DFT results

| Compound | Symmetry | System | Functional | Remark | Result |
|---|---|---|---|---|---|
| monoclinic BaBi2As | C2/m | - | r2SCAN | - | electronic density of states near the Fermi level (within about 0.4 eV) 0.242 states/eV per atom; alloy formation enthalpy from the C2/m parent compounds BaAs3 and BaBi3 66.98 meV/atom |
| triclinic Rh3Ga5 | P-1 | Al-for-Ga substitution (site 2 of 5), 1 in every 20 substituted | HSE06 | - | ΔE_sub -0.53 eV |
| BaZnOS | P3m1 | (11-20) surface, 4.0 Å film | HSE12 | - | calculated smallest valence-to-conduction band gap at the same k-point 3.956 eV |
| CuGa5O8 | F-43m | S substituting for O (next to 4 Ga), 1 in 16 | r2SCAN | - | electronic density of states near the Fermi level (within about 0.4 eV) 0.224 states/eV per atom; cell spin magnetic moment 0.060 μ_B; largest single-site spin moment (m_max) 0.057 μ_B |
| tetragonal Pd2AuZn3 | P4/mmm | neutral Pd antisite on the Au site, 24-atom supercell, referenced to the pure elements | r2SCAN | - | defect formation energy -0.76 eV |
| rhombohedral BaLaNO | R3m | (11-20) surface plane, film 7.5 angstroms in thickness | TM | doubtful: it includes the strain energy of another functional's geometry | γ_surf 0.90 J/m^2 |
| HgSnBi2 | Fm-3m | (110) surface, 13.5 Å film | HISS+SOC | doubtful | electronic density of states near the Fermi level (within about 0.2 eV) 0.387 states/eV per atom |
| CoPtCuAl5 | - | (110) film, about 8 Å thick | r2SCAN | - | electronic density of states near the Fermi level (within about 0.2 eV) 0.341 states/eV per atom; spin polarisation in the vicinity of the Fermi level 2.20 %; largest single-site spin moment (m_max) 1.186 μ_B |
| tetragonal RuIr6Ga | P4/mmm | Hg-for-Ga substitution, 1 in every 4 substituted | r2SCAN | - | lattice parameter along the a axis 3.845 angstrom; c-axis length 7.729 angstrom; average nearest-neighbor distance at the 12-coordinate dopant site 2.797 angstrom; lattice volume change on a per-atom basis 1.208 % |
| L10 CoPt | - | Mo-for-Co substitution, 1 in every 16 substituted | PET-OMat-S (machine-learned potential) | - | ΔE_sub -0.29 eV |
| monoclinic Y5ZrSb6 | C2/m | (010) surface plane, film 6.4 angstroms in thickness | r2SCAN | - | average nearest-neighbor distance 3.008 angstrom; height difference between the highest and lowest nuclei in the film 4.471 angstrom; minimum interatomic distance 2.960 angstrom |
| tetragonal CaFeSn3 | I4mm | - | LDA | doubtful: it includes the strain energy of another functional's geometry | E_f -0.17 eV atom⁻¹ |